Calculated properties

[RPBE on rescaled r2SCAN geometries] AsTa [I41md], free-standing 1.76 nm thick (001) film, asymmetric slab of 12 atomic layers, Ta-terminated top surface, T = 300 K, transport along the lower-conductivity in-plane <100> direction (remark: not checked against measurements): ballistic conductance per unit width G/W = 6.03 G₀/nm, ballistic conductance per unit cross-sectional area = 0.263 ×10¹⁵ S/m², ballistic conductance per unit area normalised by its bulk value = 6.50, electrical conductivity normalized to the bulk value for the same constant relaxation time = 4.35, relative contribution of the majority spin channel to the total ballistic conductance = 48 %
[PBEsol + non-self-consistent spin-orbit coupling on rescaled r2SCAN geometries] CW [P-6m2], free-standing 1.77 nm thick (10-10) film, [1-210] transport at 300 K, 14 atomic planes, top and bottom surfaces differ, upper one terminated by C (remark: not checked against measurements; functionals differ widely on its moments): ballistic conductance per unit width G/W = 13.3 G₀/nm, ballistic conductance per unit cross-sectional area = 0.588 ×10¹⁵ S/m², ballistic conductance per unit area normalised by its bulk value = 1.97, electrical conductivity normalized to the bulk value for the same constant relaxation time = 1.99
[r2SCAN meta-GGA] AlPt [P213], free-standing 1.71 nm thick (100) film, 14 atomic planes, Al/Pt-terminated top and bottom, each cut 0.92 Å above the next Al/Pt plane, 300 K, J ∥ higher-σ in-plane <100> axis (remark: not checked against measurements): ballistic conductance per unit width G/W = 5.31 G₀/nm, ballistic conductance per unit cross-sectional area = 0.241 ×10¹⁵ S/m², ballistic conductance per unit area normalised by its bulk value = 1.19, electrical conductivity normalized to the bulk value for the same constant relaxation time = 1.21
[r2SCAN meta-GGA] AsNb [I41md], free-standing 0.59 nm thick (001) film, 4 atomic planes, different top and bottom terminations (top: Nb), ordered array of 8.3 O adatoms per nm² on the upper surface, at 300 K, current flow in the poorer-conducting in-plane ⟨100⟩ direction (remark: not checked against measurements): ballistic conductance per unit width G/W = 2.75 G₀/nm, ballistic conductance per unit cross-sectional area = 0.362 ×10¹⁵ S/m², ballistic conductance per unit area normalised by its bulk value = 7.17, electrical conductivity normalized to the bulk value for the same constant relaxation time = 6.05
[r2SCAN meta-GGA] Si2W [I4/mmm], free-standing 1.82 nm thick (110) film, 8-atomic-layer film with current flowing along [1-10] at 300 K (remark: not checked against measurements): ballistic conductance per unit width at E − EF = -0.2 eV = 7.95 G₀/nm, ballistic conductance per unit width at E − EF = -0.1 eV = 6.66 G₀/nm, ballistic conductance per unit width at E − EF = +0.1 eV = 8.45 G₀/nm, ballistic conductance per unit width at E − EF = +0.2 eV = 8.41 G₀/nm
[PBEsol on rescaled r2SCAN geometries] AlNi [Pm-3m], free-standing 1.21 nm thick (110) film, 6 layers of atoms, upper face decorated with ordered oxygen adatoms (8.6 nm⁻²), J ∥ [1-10], T = 300 K (remark: not checked against measurements): ballistic conductance per unit width at E − EF = -0.2 eV = 8.18 G₀/nm, ballistic conductance per unit width at E − EF = -0.1 eV = 8.06 G₀/nm, ballistic conductance per unit width at E − EF = +0.1 eV = 8.10 G₀/nm, ballistic conductance per unit width at E − EF = +0.2 eV = 8.70 G₀/nm
[PBEsol on rescaled r2SCAN geometries] Ir [Fm-3m], free-standing 0.41 nm thick (110) film, 3-atomic-layer film with current flowing along [001] at 300 K (remark: not checked against measurements): ballistic conductance per unit width G/W = 7.65 G₀/nm, ballistic conductance per unit cross-sectional area = 1.46 ×10¹⁵ S/m², ballistic conductance per unit area normalised by its bulk value = 0.708, electrical conductivity normalized to the bulk value for the same constant relaxation time = 0.377
[PBEsol on rescaled r2SCAN geometries] Al [Fm-3m], free-standing 1.79 nm thick (100) film, 9 atomic layers, 300 K, current along [011] (remark: not checked against measurements): ballistic conductance per unit width G/W = 32.4 G₀/nm, ballistic conductance per unit cross-sectional area = 1.39 ×10¹⁵ S/m², ballistic conductance per unit area normalised by its bulk value = 0.954, electrical conductivity normalized to the bulk value for the same constant relaxation time = 0.892
[PBEsol on rescaled r2SCAN geometries] Rh [Fm-3m], free-standing 1.14 nm thick (100) film, 6-atomic-layer film with current flowing along [001] at 300 K (remark: not checked against measurements): ballistic conductance per unit width at E − EF = -0.2 eV = 28.6 G₀/nm, ballistic conductance per unit width at E − EF = -0.1 eV = 29.1 G₀/nm, ballistic conductance per unit width at E − EF = +0.1 eV = 27.0 G₀/nm, ballistic conductance per unit width at E − EF = +0.2 eV = 28.3 G₀/nm
[PBEsol on rescaled r2SCAN geometries] Nb [Im-3m], free-standing 0.23 nm thick (110) film, 1 ML, T = 300 K, I ∥ [001] (remark: not checked against measurements): ballistic conductance per unit width at E − EF = -0.2 eV = 7.46 G₀/nm, ballistic conductance per unit width at E − EF = -0.1 eV = 7.71 G₀/nm, ballistic conductance per unit width at E − EF = +0.1 eV = 8.68 G₀/nm, ballistic conductance per unit width at E − EF = +0.2 eV = 8.78 G₀/nm
[r2SCAN meta-GGA] CoSi2 [Fm-3m], free-standing 0.92 nm thick (111) film, atomic layers: 9, termination: Si on Co (both faces), unrelaxed first interlayer spacing: 0.77 Å, temperature: 300 K, current direction: [1-21] (remark: not checked against measurements): ballistic conductance per unit width at E − EF = -0.2 eV = 12.7 G₀/nm, ballistic conductance per unit width at E − EF = -0.1 eV = 12.7 G₀/nm, ballistic conductance per unit width at E − EF = +0.1 eV = 9.95 G₀/nm, ballistic conductance per unit width at E − EF = +0.2 eV = 8.07 G₀/nm
[PBEsol on rescaled r2SCAN geometries] Si2Ti [Fddd], free-standing 1.7 nm thick (001) film, a < b < c setting, 8 atomic layers thick, ordered N adlayer on the top surface at 5.1 atoms/nm², T = 300 K, transport along [100] (remark: not checked against measurements; functionals differ widely on its moments): ballistic conductance per unit width G/W = 10.6 G₀/nm, ballistic conductance per unit cross-sectional area = 0.484 ×10¹⁵ S/m², ballistic conductance per unit area normalised by its bulk value = 0.719, electrical conductivity normalized to the bulk value for the same constant relaxation time = 0.468, ballistic conductance normalized to the clean-film value in the same crystallographic direction = 0.937
[PBEsol on rescaled r2SCAN geometries] AlRu [Pm-3m], free-standing 0.21 nm thick (110) film, 1 ML, T = 300 K, I ∥ [1-10] (remark: not checked against measurements): ballistic conductance per unit width G/W = 4.84 G₀/nm, ballistic conductance per unit cross-sectional area = 1.78 ×10¹⁵ S/m², ballistic conductance per unit area normalised by its bulk value = 1.30, electrical conductivity normalized to the bulk value for the same constant relaxation time = 1.75, relative contribution of the majority spin channel to the total ballistic conductance = 41 %
[r2SCAN meta-GGA] MoP [P-6m2], free-standing 0.8 nm thick (0001) film, 5 atomic layers, Mo-terminated on both sides, ordered O adlayer of 5.5 atoms/nm² on the top surface, T = 300 K, transport along [11-20] (remark: not checked against measurements): ballistic conductance per unit width at E − EF = -0.2 eV = 7.49 G₀/nm, ballistic conductance per unit width at E − EF = -0.1 eV = 7.24 G₀/nm, ballistic conductance per unit width at E − EF = +0.1 eV = 4.21 G₀/nm, ballistic conductance per unit width at E − EF = +0.2 eV = 4.02 G₀/nm
[PBEsol on rescaled r2SCAN geometries] NZr [Fm-3m], free-standing 0.92 nm thick (100) film, 4-atomic-layer film with current flowing along [011] at 300 K (remark: not checked against measurements): ballistic conductance per unit width G/W = 12.6 G₀/nm, ballistic conductance per unit cross-sectional area = 1.08 ×10¹⁵ S/m², ballistic conductance per unit area normalised by its bulk value = 0.939, electrical conductivity normalized to the bulk value for the same constant relaxation time = 0.775
[PBEsol + non-self-consistent spin-orbit coupling on rescaled r2SCAN geometries] CoSi [P213], free-standing 1.75 nm thick (100) film, 32 atomic planes, Co/Si-terminated top and bottom, each cut 0.87 Å above the next Co/Si plane, 300 K, J ∥ higher-σ in-plane <100> axis (remark: not checked against measurements; functionals differ widely on its moments): ballistic conductance per unit width at E − EF = -0.2 eV = 5.52 G₀/nm, ballistic conductance per unit width at E − EF = -0.1 eV = 4.71 G₀/nm, ballistic conductance per unit width at E − EF = +0.1 eV = 5.07 G₀/nm, ballistic conductance per unit width at E − EF = +0.2 eV = 5.01 G₀/nm
[r2SCAN on rescaled PBEsol geometries] Co [P63/mmc], free-standing 0.64 nm thick (10-10) film, 6-atomic-layer slab, Co termination on both sides, each cut 0.71 Å above the adjacent layer, 300 K, current ∥ [1-210] (remark: not checked against measurements): ballistic conductance per unit width at E − EF = -0.2 eV = 10.7 G₀/nm, ballistic conductance per unit width at E − EF = -0.1 eV = 10.2 G₀/nm, ballistic conductance per unit width at E − EF = +0.1 eV = 10.1 G₀/nm, ballistic conductance per unit width at E − EF = +0.2 eV = 11.2 G₀/nm
[PBEsol on rescaled r2SCAN geometries] Ag [Fm-3m], free-standing 4.03 nm thick (111) film, 17 atomic layers, 300 K, current along [10-1] (remark: not checked against measurements): ballistic conductance per unit width at E − EF = -0.2 eV = 45.6 G₀/nm, ballistic conductance per unit width at E − EF = -0.1 eV = 46.3 G₀/nm, ballistic conductance per unit width at E − EF = +0.1 eV = 47.0 G₀/nm, ballistic conductance per unit width at E − EF = +0.2 eV = 47.3 G₀/nm
[PBEsol on rescaled r2SCAN geometries] RuSi [Pm-3m], free-standing 0.73 nm thick (100) film, conduction along [010] at 300 K, 5 layers of atoms, each face ending in silicon (remark: not checked against measurements): ballistic conductance per unit width at E − EF = -0.2 eV = 8.39 G₀/nm, ballistic conductance per unit width at E − EF = -0.1 eV = 9.07 G₀/nm, ballistic conductance per unit width at E − EF = +0.1 eV = 8.21 G₀/nm, ballistic conductance per unit width at E − EF = +0.2 eV = 7.91 G₀/nm
[RPBE on rescaled r2SCAN geometries] NbP [I41md], free-standing 0.66 nm thick (112) film, [11-1] transport at 300 K, 6 atomic planes, top and bottom surfaces differ, upper one terminated by Nb (remark: not checked against measurements; functionals differ widely on its moments): ballistic conductance per unit width G/W = 3.37 G₀/nm, ballistic conductance per unit cross-sectional area = 0.396 ×10¹⁵ S/m², ballistic conductance per unit area normalised by its bulk value = 10.7, electrical conductivity normalized to the bulk value for the same constant relaxation time = 6.35, relative contribution of the majority spin channel to the total ballistic conductance = 44 %
[PBEsol on rescaled r2SCAN geometries] NiSi2 [Fm-3m], free-standing 1.55 nm thick (111) film, atomic layers: 15, termination: Si on Ni (both faces), unrelaxed first interlayer spacing: 0.78 Å, temperature: 300 K, current direction: [1-21] (remark: not checked against measurements): ballistic conductance per unit width G/W = 10.2 G₀/nm, ballistic conductance per unit cross-sectional area = 0.505 ×10¹⁵ S/m², ballistic conductance per unit area normalised by its bulk value = 0.831, electrical conductivity normalized to the bulk value for the same constant relaxation time = 0.735
[PBEsol on rescaled r2SCAN geometries] Ru [P63/mmc], free-standing 1.71 nm thick (0001) film, 8-atomic-layer film with current flowing along [11-20] at 300 K (remark: not checked against measurements): ballistic conductance per unit width at E − EF = -0.2 eV = 34.6 G₀/nm, ballistic conductance per unit width at E − EF = -0.1 eV = 33.8 G₀/nm, ballistic conductance per unit width at E − EF = +0.1 eV = 34.0 G₀/nm, ballistic conductance per unit width at E − EF = +0.2 eV = 35.2 G₀/nm
[r2SCAN meta-GGA] Os [P63/mmc], free-standing 1.51 nm thick (0001) film, 7-atomic-layer film with current flowing along [11-20] at 300 K (remark: not checked against measurements): ballistic conductance per unit width at E − EF = -0.2 eV = 25.1 G₀/nm, ballistic conductance per unit width at E − EF = -0.1 eV = 25.3 G₀/nm, ballistic conductance per unit width at E − EF = +0.1 eV = 27.2 G₀/nm, ballistic conductance per unit width at E − EF = +0.2 eV = 27.1 G₀/nm
[r2SCAN meta-GGA] NiSi [Pnma], free-standing 0.5 nm thick (010) film, 3-atomic-layer film with current flowing along [100] at 300 K (remark: not checked against measurements): ballistic conductance per unit width G/W = 3.80 G₀/nm, ballistic conductance per unit cross-sectional area = 0.588 ×10¹⁵ S/m², ballistic conductance per unit area normalised by its bulk value = 0.909, electrical conductivity normalized to the bulk value for the same constant relaxation time = 0.533